Computed values

When the recoil ejection of HfF5 from the surface of rearranged form of amorphous HfO2 with F, then modified (O replaced by 2 F: 5.0 per nm²) (kick along the outward normal to the group HfF5 as a whole with ligands that it shared with its neighbours, which has 2 Hf-F and 4 F-Hf bonds to the surface and whose Hf lies 1.82 Å below the highest atom, 1.19 nm² cell at 0 K, one trajectory after a recoil of 7.741 eV, the departing fragment being the kicked atoms with any ligands that hung on them, less any that have broken away) is calculated with r²SCAN molecular dynamics (remark: may be off, as the trajectory didn't conserve energy well; a learned potential made the glass), the drag-back force on the escaping fragment at 401.03 fs is -0.12 eV/Å, the drag-back force on the escaping fragment at 458.03 fs is 0.01 eV/Å and the drag-back force on the escaping fragment at 542.03 fs is -0.08 eV/Å.